near-interfacial V_O in an amorphous HfO2/InGa3Zn2O8 bilayer, both layers amorphous, 2.6 Å from interface 2 in a-InGa3Zn2O8, coordinated by 1 Ga, 1 In and 1 Zn | DFT-r2SCAN (remark: one site in one model; a metastable level in HSE06; the glass itself may hold the carrier; the same calculation in HSE06 missed its lab check) | +1/0 trap level above the valence band edge of amorphous InGa3Zn2O8: 1.50 eV
near-interfacial V_O in an amorphous Al2O3/InGa3Zn2O8 bilayer, both layers amorphous, at a depth of 2.6 Å in amorphous InGa3Zn2O8 from interface 1 | HISS (remark: one site in one model; a metastable level in HSE06; the same calculation in HSE06 missed its lab check) | +1/0 trap level above the valence band edge of amorphous InGa3Zn2O8: 2.62 eV